Relaxed structures from a DFT study of interstitial He at the Si core of the basal 90° Shockley partial in SiC (P63mc)

They can include metastable forms and reference structures, such as a clean host or a free molecule. Learned potentials proposed many of the starting structures, and made any amorphous part.

The defect in the dipole's cell (C448HeSi448), relaxed in r2SCAN:
897
Lattice="19.5527 -20.1928 -1.5565 17.7566 20.1928 1.5522 0 0 12.3107" pbc="T T T"
Si 8.975 -2.386 -0.185
C 8.89 -5.502 -0.063
C 17.578 -17.965 -0.015
Si 19.369 -17.342 -0.01
C 19.454 -15.449 -0.011
Si 15.938 -14.795 -0.012
Si 21.242 -14.824 -0.012
C 15.969 -12.905 -0.012
C 21.283 -12.922 -0.013
Si 14.205 -12.275 -0.012
Si 19.512 -12.288 -0.012
Si 24.853 -12.312 -0.02
C 14.205 -10.401 -0.013
C 19.521 -10.396 -0.011
C 24.865 -10.401 -0.014
Si 12.429 -9.789 -0.014
Si 17.742 -9.765 -0.011
Si 23.084 -9.757 -0.012
Si 28.434 -9.766 -0.015
C 12.412 -7.915 -0.019
C 17.721 -7.873 -0.01
C 23.077 -7.846 -0.009
C 28.445 -7.838 -0.007
Si 8.884 -7.351 -0.035
Si 14.172 -7.282 -0.012
Si 19.49 -7.241 -0.009
Si 24.859 -7.201 -0.008
Si 30.237 -7.21 -0.016
C 14.131 -5.405 -0.009
C 19.437 -5.351 -0.007
C 24.831 -5.288 -0.002
C 30.264 -5.293 -0.02
Si 10.645 -4.886 -0.019
Si 5.41 -4.811 -0.022
Si 15.875 -4.748 -0.006
Si 21.201 -4.706 -0.007
Si 32.084 -4.692 -0.011
Si 26.622 -4.623 0.032
C 10.654 -3.055 -0.009
C 5.492 -2.925 -0.019
C 15.774 -2.857 0.001
C 21.083 -2.811 -0.008
C 32.166 -2.786 -0.017
Si 13.989 -2.254 0.003
Si 3.791 -2.237 0.01
Si 19.264 -2.197 -0.003
Si 24.643 -2.114 0.018
Si 30.377 -2.111 -0.029
C 13.785 -0.366 0.028
C 19.053 -0.312 0
C 36.011 -0.304 -0.007
C 26.565 -2.687 0.094
C 4.055 -0.345 0.071
Si 5.932 0.243 0.122
Si 11.991 0.228 0.071
Si 27.166 0.535 0.368
Si 9.406 0.204 1.202
C 8.073 -3.027 1.362
Si 25.077 0.537 1.406
C 8.967 2.095 1.413
C 20.231 -17.98 1.532
C 22.119 -15.467 1.529
C 16.805 -15.433 1.526
Si 23.919 -14.852 1.521
Si 18.583 -14.809 1.526
C 13.325 -12.882 1.527
C 18.622 -12.913 1.526
C 23.953 -12.94 1.521
Si 16.856 -12.281 1.526
Si 22.178 -12.296 1.525
C 11.549 -10.409 1.526
C 16.86 -10.398 1.526
C 22.191 -10.395 1.527
C 27.54 -10.413 1.522
Si 9.773 -9.805 1.523
Si 15.084 -9.776 1.526
Si 20.409 -9.762 1.528
Si 25.761 -9.758 1.525
C 9.765 -7.941 1.511
C 15.063 -7.893 1.526
C 20.392 -7.862 1.53
C 25.764 -7.835 1.53
Si 11.53 -7.324 1.526
Si 16.825 -7.256 1.529
Si 22.168 -7.226 1.53
Si 27.551 -7.192 1.535
C 6.257 -5.454 1.515
C 11.51 -5.463 1.529
C 16.773 -5.371 1.532
C 22.12 -5.331 1.532
C 27.56 -5.272 1.547
Si 8.03 -4.876 1.457
Si 13.243 -4.787 1.53
Si 18.527 -4.726 1.533
Si 23.894 -4.677 1.535
Si 29.387 -4.659 1.532
C 2.89 -2.87 1.541
C 13.168 -2.896 1.542
C 18.411 -2.833 1.536
C 23.776 -2.781 1.538
C 29.456 -2.762 1.532
Si 6.373 -2.357 1.526
Si 11.397 -2.311 1.526
Si 16.61 -2.216 1.542
Si 21.938 -2.174 1.535
Si 33.119 -2.175 1.526
C 21.691 -0.291 1.533
C 33.36 -0.281 1.499
Si 19.892 0.329 1.542
Si 35.161 0.336 1.523
Si 29.924 0.393 1.522
C 19.723 2.222 1.543
Si 5.181 2.796 1.544
Si 10.752 2.756 1.515
Si 16.152 2.822 1.546
Si 21.467 2.868 1.541
Si 31.855 2.893 1.542
C 5.248 4.696 1.535
C 10.688 4.659 1.531
C 16.067 4.712 1.543
C 21.394 4.752 1.546
C 31.919 4.779 1.542
Si 7.056 5.306 1.508
Si 12.469 5.314 1.539
Si 17.836 5.356 1.543
Si 28.424 5.459 1.547
C 7.077 7.228 1.527
C 12.444 7.225 1.541
C 17.797 7.252 1.543
C 23.117 7.287 1.547
C 28.425 7.324 1.542
Si 10.655 7.851 1.538
Si 16.013 7.87 1.543
Si 21.34 7.89 1.544
Si 26.65 7.918 1.547
C 10.659 9.769 1.542
C 16.007 9.764 1.544
C 21.329 9.768 1.542
C 26.644 9.779 1.538
Si 14.23 10.401 1.544
Si 19.558 10.398 1.543
Si 24.868 10.387 1.54
C 14.253 12.307 1.547
C 19.573 12.288 1.544
C 24.867 12.253 1.535
Si 16.042 12.929 1.546
Si 21.348 12.901 1.542
C 16.098 14.823 1.549
C 21.39 14.782 1.543
Si 17.894 15.45 1.549
Si 27.662 -2.095 1.607
C 11.156 -0.421 1.592
C 1.345 -0.317 1.55
C 16.391 -0.331 1.56
Si 3.152 0.303 1.567
Si 14.57 0.285 1.584
C 3.353 2.194 1.55
C 14.381 2.177 1.55
C 30.08 2.288 1.556
C 24.908 2.389 1.552
Si 26.66 2.992 1.6
C 26.663 4.848 1.572
Si 23.145 5.408 1.551
C 18.007 17.346 1.555
Si 16.258 17.994 1.552
C 28.153 -0.24 1.736
C 6.746 -0.522 1.758
C 8.278 -0.527 2.471
Si 8.809 -2.357 2.905
Si 8.883 -7.338 3.045
C 8.879 -5.478 3.02
Si 10.619 -4.831 3.049
Si 24.685 -2.119 3.043
C 30.819 -0.25 3.013
C 24.41 -0.235 3.004
Si 7.941 2.718 2.971
C 7.954 4.641 3.026
C 17.573 -17.965 3.065
Si 19.365 -17.341 3.068
C 19.451 -15.448 3.066
Si 15.949 -14.782 3.066
Si 21.24 -14.823 3.066
C 15.976 -12.897 3.066
C 21.281 -12.921 3.064
Si 14.208 -12.276 3.067
Si 19.51 -12.288 3.066
Si 24.855 -12.314 3.058
C 14.207 -10.403 3.066
C 19.52 -10.396 3.067
C 24.867 -10.402 3.064
Si 12.432 -9.793 3.064
Si 17.741 -9.767 3.067
Si 23.085 -9.758 3.066
Si 28.434 -9.765 3.063
C 12.419 -7.925 3.059
C 17.72 -7.874 3.068
C 23.077 -7.847 3.068
C 28.445 -7.838 3.072
Si 14.174 -7.283 3.063
Si 19.489 -7.242 3.069
Si 24.861 -7.203 3.069
Si 30.237 -7.21 3.074
C 14.134 -5.406 3.065
C 19.435 -5.352 3.072
C 24.834 -5.292 3.069
C 30.266 -5.293 3.082
Si 5.41 -4.817 3.065
Si 15.875 -4.746 3.071
Si 21.2 -4.709 3.071
Si 32.091 -4.699 3.073
Si 26.626 -4.625 3.076
C 5.497 -2.939 3.072
C 10.576 -2.936 3.056
C 15.771 -2.853 3.079
C 21.078 -2.816 3.072
C 32.186 -2.804 3.077
C 26.575 -2.69 3.078
Si 3.786 -2.247 3.08
Si 13.98 -2.248 3.086
Si 19.262 -2.199 3.075
Si 30.416 -2.114 3.068
C 13.699 -0.366 3.14
C 3.973 -0.349 3.109
C 19.045 -0.314 3.075
C 36.001 -0.302 3.074
Si 5.766 0.24 3.146
Si 0.504 0.321 3.092
Si 17.246 0.312 3.087
Si 22.553 0.362 3.051
Si 32.562 0.36 3.05
C 6.068 2.131 3.067
C 11.662 2.119 3.086
C 17.069 2.205 3.083
C 22.353 2.249 3.082
C 32.709 2.255 3.075
C 27.524 2.378 3.148
Si 2.486 2.83 3.092
Si 13.453 2.782 3.09
Si 18.823 2.845 3.079
Si 24.069 2.933 3.102
Si 34.484 2.87 3.075
Si 29.275 2.999 3.091
C 13.377 4.68 3.081
C 18.739 4.732 3.081
C 24.028 4.805 3.1
C 29.298 4.852 3.082
Si 9.758 5.277 3.065
Si 15.156 5.335 3.083
Si 20.498 5.377 3.082
Si 25.78 5.449 3.105
Si 31.069 5.436 3.081
C 9.758 7.206 3.075
C 15.122 7.238 3.082
C 20.462 7.265 3.082
C 25.768 7.315 3.09
Si 7.978 7.86 3.069
Si 13.333 7.859 3.082
Si 18.682 7.88 3.082
Si 23.993 7.909 3.084
Si 29.31 7.92 3.081
C 13.333 9.765 3.083
C 18.672 9.767 3.082
C 23.983 9.774 3.079
Si 11.554 10.416 3.081
Si 16.899 10.399 3.082
Si 22.211 10.394 3.081
C 11.571 12.34 3.085
C 16.92 12.297 3.084
C 22.217 12.273 3.08
Si 13.369 12.949 3.084
Si 18.7 12.919 3.084
Si 23.991 12.871 3.073
C 13.415 14.849 3.085
C 18.755 14.809 3.086
Si 20.54 15.429 3.084
Si 15.224 15.466 3.087
C 15.331 17.365 3.088
Si 18.913 17.98 3.094
Si 11.821 0.219 3.187
Si 27.872 0.563 3.444
Si 8.34 0.213 4.293
C 8.058 -3.006 4.496
Si 29.968 0.539 4.471
C 8.796 2.081 4.503
C 20.229 -17.978 4.606
Si 22.036 -17.359 4.61
C 22.118 -15.465 4.603
C 16.803 -15.435 4.605
Si 23.918 -14.85 4.596
Si 18.582 -14.81 4.606
C 13.323 -12.887 4.606
C 18.622 -12.913 4.606
C 23.953 -12.939 4.597
Si 16.856 -12.281 4.606
Si 22.178 -12.296 4.602
C 11.55 -10.408 4.603
C 16.86 -10.397 4.607
C 22.191 -10.396 4.604
C 27.539 -10.413 4.599
Si 9.773 -9.806 4.598
Si 15.084 -9.774 4.605
Si 20.409 -9.762 4.606
Si 25.761 -9.757 4.603
C 9.766 -7.943 4.584
C 15.063 -7.89 4.604
C 20.393 -7.861 4.607
C 25.762 -7.834 4.607
Si 11.529 -7.322 4.589
Si 16.824 -7.256 4.607
Si 22.17 -7.225 4.608
Si 27.548 -7.188 4.61
C 6.258 -5.46 4.597
C 11.508 -5.457 4.582
C 16.773 -5.371 4.61
C 22.126 -5.327 4.609
C 27.541 -5.26 4.619
Si 8.022 -4.867 4.556
Si 13.249 -4.798 4.604
Si 18.527 -4.726 4.611
Si 23.905 -4.675 4.606
Si 29.343 -4.612 4.607
C 2.892 -2.864 4.621
C 13.182 -2.918 4.614
C 18.412 -2.833 4.615
C 23.804 -2.771 4.592
C 29.344 -2.636 4.603
Si 11.416 -2.364 4.626
Si 6.377 -2.298 4.609
Si 16.612 -2.217 4.618
Si 21.947 -2.172 4.603
Si 33.132 -2.176 4.607
C 1.36 -0.317 4.64
C 16.405 -0.331 4.625
C 21.694 -0.291 4.582
C 33.361 -0.283 4.605
Si 14.595 0.287 4.641
Si 19.892 0.329 4.603
Si 35.159 0.337 4.616
Si 25.118 0.39 4.604
C 3.367 2.188 4.634
C 14.397 2.18 4.623
C 19.718 2.222 4.617
C 24.955 2.292 4.636
C 30.139 2.39 4.62
Si 10.683 2.683 4.599
Si 5.201 2.781 4.627
Si 16.161 2.825 4.621
Si 21.459 2.868 4.617
Si 31.89 2.936 4.616
C 10.655 4.618 4.61
C 5.255 4.686 4.615
C 16.071 4.714 4.62
C 21.391 4.755 4.62
C 26.66 4.841 4.647
C 31.94 4.809 4.618
Si 7.063 5.293 4.588
Si 12.452 5.294 4.617
Si 17.839 5.358 4.62
Si 23.136 5.426 4.623
Si 28.425 5.451 4.63
C 7.08 7.22 4.604
C 12.436 7.214 4.618
C 17.799 7.252 4.621
C 23.112 7.298 4.622
C 28.425 7.319 4.622
Si 10.653 7.852 4.614
Si 16.014 7.87 4.62
Si 21.337 7.895 4.621
Si 26.651 7.918 4.625
C 10.659 9.769 4.618
C 16.008 9.765 4.621
C 21.327 9.771 4.62
C 26.644 9.778 4.615
Si 14.231 10.403 4.621
Si 19.556 10.399 4.621
Si 24.869 10.388 4.617
C 14.253 12.31 4.622
C 19.571 12.288 4.622
C 24.868 12.258 4.612
Si 16.042 12.93 4.623
Si 21.347 12.9 4.62
C 16.098 14.824 4.625
C 21.389 14.78 4.621
Si 17.893 15.451 4.626
C 18.006 17.35 4.632
Si 16.255 17.994 4.629
Si 27.385 -2.07 4.675
C 6.594 -0.402 4.688
Si 3.18 0.298 4.666
Si 26.667 2.982 4.672
C 11.025 -0.534 4.836
C 26.89 -0.231 4.805
C 9.483 -0.554 5.513
Si 8.975 -2.386 5.97
C 17.578 -17.966 6.141
Si 19.369 -17.342 6.146
C 19.454 -15.449 6.144
Si 15.937 -14.796 6.144
Si 21.242 -14.824 6.144
C 15.969 -12.905 6.144
C 21.283 -12.922 6.142
Si 14.205 -12.274 6.143
Si 19.512 -12.288 6.143
Si 24.853 -12.312 6.136
C 14.205 -10.401 6.143
C 19.521 -10.396 6.144
C 24.866 -10.401 6.141
Si 12.429 -9.789 6.141
Si 17.743 -9.765 6.144
Si 23.084 -9.758 6.144
Si 28.434 -9.766 6.139
C 12.412 -7.915 6.136
C 17.721 -7.873 6.145
C 23.077 -7.847 6.146
C 28.445 -7.838 6.146
Si 8.884 -7.351 6.12
Si 14.172 -7.282 6.143
Si 19.491 -7.241 6.146
Si 24.859 -7.202 6.147
Si 30.237 -7.213 6.137
C 8.89 -5.503 6.092
C 14.131 -5.405 6.147
C 19.438 -5.35 6.149
C 30.266 -5.297 6.132
Si 10.645 -4.886 6.136
Si 5.41 -4.811 6.134
Si 15.875 -4.748 6.149
Si 21.204 -4.706 6.148
Si 32.086 -4.693 6.142
C 10.654 -3.055 6.146
C 5.491 -2.925 6.136
C 21.088 -2.81 6.147
C 32.171 -2.787 6.136
Si 24.635 -2.133 6.149
Si 30.386 -2.113 6.121
C 24.239 -0.26 6.113
C 36.011 -0.304 6.149
C 30.642 -0.22 6.077
Si 22.492 0.352 6.132
Si 32.496 0.37 6.123
C 11.689 2.12 6.142
Si 7.952 2.722 6.09
Si 24.052 2.958 6.147
C 7.957 4.644 6.125
Si 9.759 5.281 6.144
Si 7.978 7.86 6.146
C 24.832 -5.291 6.151
Si 26.629 -4.636 6.177
C 15.774 -2.857 6.157
C 26.585 -2.726 6.229
Si 13.989 -2.254 6.159
Si 3.791 -2.237 6.166
Si 19.267 -2.197 6.151
C 13.785 -0.366 6.183
C 4.055 -0.345 6.226
C 19.055 -0.311 6.154
Si 11.991 0.228 6.226
Si 0.499 0.323 6.167
Si 17.241 0.311 6.167
C 6.099 2.14 6.183
C 17.067 2.204 6.163
C 22.341 2.251 6.152
C 32.697 2.255 6.154
C 27.517 2.378 6.224
Si 13.465 2.794 6.154
Si 18.823 2.842 6.16
Si 34.48 2.867 6.157
Si 29.27 2.956 6.173
C 13.382 4.687 6.156
C 18.74 4.73 6.16
C 24.022 4.82 6.154
C 29.294 4.827 6.167
Si 15.16 5.338 6.157
Si 20.499 5.376 6.16
Si 31.064 5.428 6.159
Si 25.78 5.451 6.179
C 9.759 7.208 6.152
C 15.124 7.239 6.158
C 20.462 7.265 6.16
C 25.768 7.317 6.166
Si 13.335 7.858 6.156
Si 18.682 7.88 6.16
Si 23.992 7.909 6.162
Si 29.311 7.923 6.159
C 13.335 9.763 6.158
C 18.672 9.767 6.16
C 23.983 9.774 6.157
Si 11.557 10.411 6.158
Si 16.898 10.399 6.16
Si 22.211 10.393 6.158
C 11.577 12.327 6.162
C 16.919 12.298 6.162
C 22.217 12.272 6.158
Si 13.371 12.946 6.163
Si 18.7 12.92 6.161
Si 23.992 12.868 6.153
C 13.421 14.845 6.166
C 18.755 14.81 6.164
Si 20.54 15.431 6.163
Si 15.228 15.465 6.165
C 15.338 17.363 6.168
Si 18.914 17.98 6.174
Si 5.932 0.243 6.278
Si 27.161 0.575 6.523
Si 9.406 0.204 7.357
C 8.073 -3.027 7.518
Si 8.03 -4.876 7.612
Si 25.047 0.621 7.558
C 8.967 2.095 7.568
C 20.231 -17.98 7.688
C 22.119 -15.467 7.684
C 16.805 -15.433 7.682
Si 23.919 -14.852 7.677
Si 18.583 -14.809 7.682
C 13.325 -12.882 7.683
C 18.622 -12.913 7.682
C 23.953 -12.94 7.677
Si 16.856 -12.282 7.682
Si 22.178 -12.296 7.681
C 11.549 -10.408 7.681
C 16.86 -10.398 7.682
C 22.191 -10.396 7.682
C 27.54 -10.412 7.678
Si 9.773 -9.805 7.679
Si 15.084 -9.776 7.682
Si 20.409 -9.762 7.683
Si 25.761 -9.758 7.68
C 9.765 -7.941 7.666
C 15.064 -7.893 7.681
C 20.392 -7.862 7.685
C 25.764 -7.836 7.685
Si 11.53 -7.324 7.681
Si 16.825 -7.256 7.684
Si 22.169 -7.226 7.685
Si 27.553 -7.195 7.69
C 6.257 -5.454 7.671
C 11.51 -5.463 7.684
C 16.774 -5.371 7.687
C 22.122 -5.331 7.688
C 27.564 -5.279 7.702
Si 13.243 -4.786 7.685
Si 18.528 -4.725 7.688
Si 23.898 -4.678 7.69
Si 29.395 -4.673 7.688
C 2.89 -2.87 7.696
C 13.168 -2.896 7.697
C 18.413 -2.832 7.691
C 23.783 -2.78 7.695
C 29.486 -2.778 7.688
Si 6.373 -2.357 7.681
Si 11.397 -2.311 7.681
Si 16.61 -2.216 7.697
Si 21.941 -2.171 7.69
Si 33.121 -2.175 7.681
He 25.913 -1.172 7.732
C 11.156 -0.421 7.748
C 1.345 -0.317 7.706
C 16.392 -0.331 7.714
C 21.692 -0.288 7.689
C 33.36 -0.282 7.654
Si 3.152 0.303 7.723
Si 14.57 0.285 7.739
Si 19.893 0.33 7.697
Si 35.161 0.336 7.678
Si 29.914 0.389 7.674
C 3.353 2.194 7.706
C 14.382 2.178 7.706
C 19.722 2.223 7.698
C 30.079 2.286 7.71
C 24.888 2.442 7.707
Si 5.181 2.796 7.699
Si 10.752 2.756 7.67
Si 16.153 2.822 7.701
Si 21.465 2.87 7.696
Si 31.855 2.892 7.697
C 5.248 4.697 7.691
C 10.688 4.659 7.686
C 16.067 4.712 7.698
C 21.394 4.754 7.7
C 31.919 4.779 7.697
C 26.663 4.859 7.729
Si 7.056 5.306 7.664
Si 12.469 5.314 7.695
Si 17.837 5.356 7.698
Si 23.143 5.413 7.707
Si 28.425 5.463 7.702
C 7.077 7.228 7.682
C 12.444 7.225 7.696
C 17.798 7.252 7.699
C 23.117 7.29 7.702
C 28.426 7.327 7.697
Si 10.655 7.851 7.693
Si 16.013 7.87 7.698
Si 21.34 7.892 7.7
Si 26.65 7.92 7.703
C 10.659 9.769 7.697
C 16.007 9.764 7.699
C 21.328 9.769 7.698
C 26.644 9.78 7.693
Si 14.23 10.401 7.699
Si 19.557 10.398 7.699
Si 24.867 10.387 7.695
C 14.253 12.307 7.702
C 19.572 12.289 7.699
C 24.866 12.253 7.69
Si 16.041 12.929 7.701
Si 21.348 12.901 7.697
C 16.098 14.823 7.704
C 21.39 14.782 7.698
Si 17.893 15.45 7.704
C 18.007 17.346 7.71
Si 16.258 17.994 7.706
Si 27.713 -2.142 7.759
Si 26.656 3.007 7.755
C 6.746 -0.522 7.913
C 28.141 -0.256 7.88
C 8.278 -0.527 8.627
Si 8.809 -2.357 9.061
Si 7.941 2.718 9.127
C 17.573 -17.965 9.22
Si 19.365 -17.342 9.224
C 19.451 -15.449 9.222
Si 15.948 -14.783 9.221
Si 21.24 -14.823 9.221
C 15.976 -12.898 9.222
C 21.281 -12.921 9.22
Si 14.208 -12.277 9.223
Si 19.51 -12.288 9.221
Si 24.855 -12.314 9.213
C 14.207 -10.404 9.222
C 19.52 -10.396 9.222
C 24.867 -10.402 9.219
Si 12.432 -9.794 9.219
Si 17.742 -9.767 9.222
Si 23.085 -9.758 9.221
Si 28.434 -9.765 9.22
C 12.419 -7.925 9.215
C 17.72 -7.874 9.223
C 23.077 -7.847 9.224
C 28.445 -7.838 9.23
Si 8.883 -7.338 9.201
Si 14.174 -7.283 9.219
Si 19.49 -7.242 9.224
Si 24.86 -7.203 9.225
Si 30.238 -7.213 9.232
C 8.879 -5.478 9.175
C 14.134 -5.406 9.22
C 19.436 -5.352 9.227
C 24.834 -5.294 9.227
C 30.268 -5.298 9.242
Si 5.41 -4.817 9.22
Si 10.619 -4.831 9.205
Si 15.875 -4.746 9.226
Si 21.201 -4.708 9.226
Si 32.092 -4.701 9.23
Si 26.629 -4.635 9.238
C 5.497 -2.939 9.228
C 10.576 -2.936 9.212
C 15.771 -2.853 9.234
C 21.081 -2.814 9.227
C 32.19 -2.805 9.235
C 26.586 -2.72 9.247
Si 3.786 -2.247 9.235
Si 13.98 -2.248 9.241
Si 19.263 -2.198 9.23
Si 24.666 -2.127 9.227
Si 30.423 -2.117 9.228
C 19.045 -0.314 9.229
C 30.814 -0.252 9.165
C 36.001 -0.302 9.229
C 24.395 -0.214 9.158
Si 0.504 0.321 9.248
Si 17.246 0.312 9.242
Si 22.549 0.367 9.212
Si 32.56 0.359 9.204
C 6.068 2.131 9.222
C 11.662 2.119 9.242
C 17.069 2.205 9.238
C 22.347 2.255 9.24
C 32.707 2.254 9.23
Si 2.486 2.83 9.248
Si 13.453 2.782 9.245
Si 18.823 2.845 9.235
Si 34.483 2.87 9.231
Si 29.271 2.997 9.244
C 7.954 4.641 9.181
C 13.377 4.68 9.236
C 18.74 4.732 9.237
C 29.297 4.851 9.236
Si 9.758 5.277 9.22
Si 15.157 5.335 9.238
Si 20.499 5.377 9.239
Si 31.068 5.436 9.236
C 9.758 7.206 9.23
C 15.122 7.238 9.237
C 20.462 7.266 9.238
C 25.768 7.318 9.246
Si 7.978 7.86 9.225
Si 13.333 7.859 9.237
Si 18.682 7.88 9.237
Si 23.992 7.909 9.242
Si 29.31 7.921 9.237
C 13.333 9.765 9.238
C 18.672 9.767 9.237
C 23.983 9.775 9.235
Si 11.554 10.415 9.237
Si 16.899 10.399 9.238
Si 22.211 10.394 9.236
C 11.571 12.339 9.24
C 16.92 12.298 9.24
C 22.217 12.273 9.235
Si 13.368 12.948 9.239
Si 18.7 12.919 9.239
Si 23.991 12.871 9.229
C 13.415 14.849 9.24
C 18.755 14.809 9.242
Si 20.54 15.429 9.24
Si 15.225 15.466 9.242
C 15.331 17.365 9.243
Si 18.913 17.98 9.249
C 13.7 -0.366 9.296
C 3.973 -0.349 9.265
Si 5.766 0.24 9.301
Si 11.821 0.22 9.343
C 27.519 2.374 9.297
Si 24.057 2.951 9.265
C 24.024 4.818 9.261
Si 25.78 5.453 9.263
Si 27.868 0.557 9.591
Si 8.34 0.213 10.448
Si 29.964 0.537 10.624
C 9.766 -7.943 10.739
Si 11.529 -7.322 10.745
C 11.508 -5.457 10.737
Si 8.022 -4.867 10.711
C 8.058 -3.006 10.651
C 21.688 -0.29 10.74
C 8.796 2.081 10.658
Si 7.063 5.293 10.743
C 20.229 -17.978 10.761
Si 22.036 -17.36 10.765
C 22.118 -15.465 10.758
C 16.803 -15.435 10.76
Si 23.918 -14.85 10.752
Si 18.582 -14.81 10.762
C 13.322 -12.889 10.761
C 18.622 -12.913 10.761
C 23.953 -12.94 10.752
Si 16.856 -12.281 10.761
Si 22.178 -12.296 10.758
C 11.55 -10.409 10.758
C 16.86 -10.398 10.762
C 22.191 -10.396 10.76
C 27.539 -10.413 10.755
Si 9.774 -9.806 10.754
Si 15.084 -9.774 10.76
Si 20.409 -9.762 10.761
Si 25.761 -9.757 10.759
C 15.063 -7.89 10.759
C 20.393 -7.861 10.763
C 25.762 -7.834 10.764
Si 16.824 -7.256 10.762
Si 22.17 -7.224 10.763
Si 27.548 -7.186 10.771
C 6.258 -5.46 10.752
C 16.772 -5.371 10.765
C 22.126 -5.326 10.765
C 27.54 -5.257 10.786
Si 13.249 -4.798 10.759
Si 18.527 -4.726 10.766
Si 23.904 -4.674 10.765
Si 29.342 -4.612 10.765
C 2.892 -2.864 10.776
C 13.182 -2.918 10.769
C 18.412 -2.833 10.769
C 23.801 -2.769 10.767
C 29.343 -2.637 10.761
Si 11.416 -2.364 10.781
Si 6.377 -2.298 10.764
Si 16.611 -2.217 10.773
Si 21.943 -2.17 10.763
Si 33.132 -2.176 10.765
Si 27.381 -2.073 10.829
C 6.594 -0.402 10.843
C 1.36 -0.317 10.796
C 16.405 -0.331 10.78
C 33.359 -0.283 10.76
Si 3.18 0.298 10.822
Si 14.595 0.287 10.796
Si 19.888 0.33 10.76
Si 35.158 0.337 10.771
Si 25.11 0.394 10.756
C 3.367 2.188 10.789
C 14.397 2.18 10.779
C 19.716 2.222 10.774
C 24.952 2.294 10.788
C 30.136 2.388 10.773
Si 10.683 2.684 10.754
Si 5.201 2.781 10.783
Si 16.16 2.825 10.777
Si 21.457 2.87 10.776
Si 31.887 2.935 10.771
Si 26.665 2.974 10.828
C 10.655 4.618 10.766
C 5.255 4.686 10.771
C 16.071 4.714 10.775
C 21.39 4.756 10.778
C 26.661 4.836 10.803
C 31.938 4.808 10.773
Si 12.452 5.294 10.772
Si 17.839 5.358 10.776
Si 23.136 5.426 10.786
Si 28.424 5.449 10.785
C 7.08 7.22 10.76
C 12.436 7.214 10.773
C 17.799 7.253 10.776
C 23.112 7.298 10.781
C 28.425 7.317 10.778
Si 10.653 7.852 10.77
Si 16.014 7.87 10.775
Si 21.337 7.895 10.778
Si 26.651 7.918 10.782
C 10.659 9.769 10.774
C 16.008 9.765 10.776
C 21.326 9.771 10.775
C 26.644 9.777 10.771
Si 14.23 10.403 10.776
Si 19.556 10.399 10.776
Si 24.869 10.388 10.772
C 14.253 12.31 10.778
C 19.571 12.288 10.777
C 24.868 12.258 10.767
Si 16.042 12.93 10.778
Si 21.347 12.9 10.775
C 16.097 14.825 10.78
C 21.389 14.78 10.776
Si 17.893 15.451 10.781
C 18.005 17.35 10.787
Si 16.255 17.994 10.784
C 11.025 -0.534 10.991
C 26.886 -0.237 10.95
C 9.483 -0.554 11.668
C 30.64 -0.218 12.232
Si 7.952 2.722 12.246
C 24.231 -0.259 12.263
Si 0.499 0.323 12.322
Si 17.24 0.311 12.323
Si 22.487 0.353 12.288
Si 32.494 0.37 12.278
C 6.099 2.14 12.339
C 11.689 2.121 12.297
C 17.066 2.204 12.319
C 22.343 2.249 12.309
C 32.695 2.256 12.309
Si 13.465 2.794 12.309
Si 18.823 2.842 12.316
Si 24.062 2.939 12.312
Si 29.265 2.946 12.329
Si 34.479 2.867 12.312
C 7.957 4.644 12.281
C 13.382 4.687 12.311
C 18.739 4.73 12.316
C 24.025 4.808 12.315
C 29.291 4.819 12.322
Si 9.759 5.281 12.3
Si 15.16 5.338 12.312
Si 20.498 5.376 12.317
Si 25.781 5.445 12.335
Si 31.061 5.425 12.314
C 9.759 7.208 12.307
C 15.124 7.239 12.314
C 20.462 7.265 12.317
C 25.768 7.312 12.322
Si 7.978 7.86 12.302
Si 13.334 7.858 12.311
Si 18.682 7.88 12.316
Si 23.993 7.908 12.319
Si 29.31 7.921 12.314
C 13.335 9.763 12.313
C 18.672 9.766 12.315
C 23.984 9.774 12.313
Si 11.557 10.411 12.314
Si 16.898 10.399 12.316
Si 22.211 10.393 12.314
C 11.577 12.327 12.319
C 16.919 12.298 12.317
C 22.218 12.272 12.313
Si 13.371 12.946 12.32
Si 18.7 12.92 12.317
Si 23.992 12.868 12.308
C 13.421 14.845 12.323
C 18.755 14.81 12.319
Si 20.54 15.431 12.318
Si 15.227 15.465 12.321
C 15.338 17.363 12.324
Si 18.914 17.98 12.329
C 27.511 2.353 12.38
